{"compound": "tetragonal CoMg₅Pd₄", "space_group": "P4/mmm, tetragonal", "method": "TPSS", "D(E) averaged from about 0.2 eV below to about 0.2 eV above E_F [states/eV per atom]": 0.397}
{"compound": "SnGe4C", "space_group": "Cm", "system": "-1.5% uniaxial strain along [001], other dimensions held", "method": "DFT-r2SCAN", "D(E) averaged from about 0.2 eV below to about 0.2 eV above E_F [states/eV per atom]": 0.087, "strain energy E_s [meV per atom]": 2.206, "uniaxial stress σ (positive in tension) [GPa]": -2.140}
{"compound": "tetragonal SiTa₂", "space_group": "I4/mcm, tetragonal", "system": "+1.6% axial strain in the [110] direction", "method": "r2SCAN+SOC", "D(E) averaged from about 0.2 eV below to about 0.2 eV above E_F [states/eV per atom]": 0.411, "strain energy E_s [meV per atom]": 4.314, "uniaxial stress σ (positive in tension) [GPa]": 5.372}
{"compound": "Ta4IrZn3", "space_group": "Pmmm", "method": "OFR2", "D(E) averaged from about 0.2 eV below to about 0.2 eV above E_F [states/eV per atom]": 0.487}
{"compound": "Cr3Si-type Mo₃Si", "system": "-4.5% axial strain in the [001] direction", "method": "DFT (LDA)", "remark": "doubtful", "D(E) averaged from about 0.2 eV below to about 0.2 eV above E_F [states/eV per atom]": 0.497}
{"compound": "trigonal S₂Se₂SnW", "space_group": "P3̄m1, trigonal", "method": "DFT (LDA)", "D(E) averaged from about 0.2 eV below to about 0.2 eV above E_F [states/eV per atom]": 0.274}
{"compound": "Sc5Sb4S", "space_group": "Immm", "system": "-1.6% uniaxial strain along [010]", "method": "DFT-PBEsol", "D(E) averaged from about 0.2 eV below to about 0.2 eV above E_F [states/eV per atom]": 0.276, "strain energy E_s [meV per atom]": 3.483, "uniaxial stress σ (positive in tension) [GPa]": -3.024}
{"compound": "Hf3TaSn2", "space_group": "P-3m1", "system": "on the lattice of Ti3TaSn2", "method": "MGGAC", "D(E) averaged from about 0.2 eV below to about 0.2 eV above E_F [states/eV per atom]": 0.451}
{"compound": "tetragonal FeHf₃Ir₂", "space_group": "P4/mmm, tetragonal", "method": "PBEsol+SOC", "D(E) averaged from about 0.2 eV below to about 0.2 eV above E_F [states/eV per atom]": 0.708, "largest atomic spin magnetic moment [Bohr magnetons]": 0.989, "magnitude of the largest atomic orbital magnetic moment [Bohr magnetons]": 0.040}
{"compound": "cubic Ba₂CoO₆P", "space_group": "Fm3̄m, cubic", "system": "at the lattice parameters of Sr₂CoPO₆", "method": "DFT-PBEsol", "D(E) averaged from about 0.2 eV below to about 0.2 eV above E_F [states/eV per atom]": 0.384, "DOS spin polarization near E_F [%]": -99.70, "G_VRH [GPa]": 110.8, "Young's modulus (Voigt–Reuss–Hill average) [GPa]": 288.8, "C11 [GPa]": 332.6, "C12 [GPa]": 200.8}
{"compound": "tetragonal Ag₂Sc₃", "space_group": "I4/mmm, tetragonal", "method": "DFT-r2SCAN", "D(E) averaged from about 0.2 eV below to about 0.2 eV above E_F [states/eV per atom]": 1.205, "G_VRH [GPa]": 17.67, "Young's modulus (Voigt–Reuss–Hill average) [GPa]": 49.05, "C11 [GPa]": 91.34, "C12 [GPa]": 53.81, "C13 [GPa]": 72.58}
{"compound": "tetragonal CuMgZr", "space_group": "P4/nmm, tetragonal", "method": "DFT-HSE06", "D(E) averaged from about 0.2 eV below to about 0.2 eV above E_F [states/eV per atom]": 0.298, "G_VRH [GPa]": 48.10, "Young's modulus (Voigt–Reuss–Hill average) [GPa]": 117.0, "C11 [GPa]": 130.9, "C12 [GPa]": 37.48, "C13 [GPa]": 45.36}
{"compound": "tetragonal ordered Zr₀.₅Ti₀.₅NiGe₂", "space_group": "P4mm, tetragonal", "method": "DFT-HSE06", "D(E) averaged from about 0.2 eV below to about 0.2 eV above E_F [states/eV per atom]": 0.417}
{"compound": "Sc3Ir2Mg3", "space_group": "P-62m", "method": "MS-B86bl", "D(E) averaged from about 0.2 eV below to about 0.2 eV above E_F [states/eV per atom]": 0.663}
{"compound": "cubic CuSe₄Zn₃", "space_group": "P4̄3m, cubic", "method": "DFT-r2SCAN", "remark": "doubtful: the average over energy may be far from the value at the Fermi level itself, and can even change the other way", "D(E) averaged from about 0.2 eV below to about 0.2 eV above E_F [states/eV per atom]": 0.608}
{"compound": "tetragonal Ni₄SbSn", "space_group": "P4mm, tetragonal", "method": "DFT (LDA)", "D(E) averaged from about 0.2 eV below to about 0.2 eV above E_F [states/eV per atom]": 0.690}